r2SCAN+rVV10 run on otherwise hydrogen-terminated Si(001) 2x1 surface, reaction SiH3CH3(g) → SiH3* + CH3* (dissociative adsorption) at the two atoms of one dimer (bare Ge and bare Ge), 2.36 nm² cell finished: R(Si-Ge) in the transition-state geometry, new bond = 3.19 Å, R(C-Ge) in the transition-state geometry, new bond = 2.23 Å, R(Si-C) in the transition-state geometry, bond broken = 2.36 Å, lower bound on the imaginary frequency of the transition state = 322 cm-1